Calculated properties

At the GGA-PBEsol level, a neutral Ca vacancy in Ca2Zn7Ga (P-4m2) (30-atom cell) shows a DOS near EF (about ±0.4 eV) of 0.424 states/eV per atom.
At the MS0 level, S replacing Sb in HgSbP (P3m1, No. 156) (substitution level 1/9) shows a DOS near EF (about ±0.4 eV) of 0.318 states/eV per atom.
At the r²SCAN+SOC level, a neutral Ir-on-Zr antisite in ZrTaIr2 (P4/mmm, No. 123) (supercell of 32 atoms) shows a DOS near EF (about ±0.4 eV) of 0.722 states/eV per atom.
At the r2SCAN meta-GGA level, C replacing N in Ca2IrInN (P4/mmm, No. 123) (substitution level 1/6) shows a DOS near EF (about ±0.4 eV) of 0.406 states/eV per atom.
At the GGA-PBEsol level, Cu2ZnAlGa (Fmm2, No. 42) shows a DOS near EF (about ±0.4 eV) of 0.263 states/eV per atom and an energy relative to the composition-weighted average of Cu2ZnAl2 and Cu2ZnGa2 in their Pmmn forms of 1.626 meV atom⁻¹.
At the r2SCAN meta-GGA level, Hf replacing Sn in Ba2ScSnO6 (Fm-3m, No. 225) (substitution level 1/4) shows a DOS near EF (about ±0.4 eV) of 0.723 states/eV per atom.
According to HSE06 hybrid DFT, a neutral Co-on-Y antisite (17-fold site) in Y3Co2Al9 (C2/m, No. 12) (supercell of 28 atoms) has a DOS near EF (about ±0.4 eV) of 0.403 states/eV per atom.
At the optB86b-vdW level, Ba3Ta2O7 (I4/mmm, No. 139) shows a DOS near EF (about ±0.4 eV) of 0.244 states/eV per atom.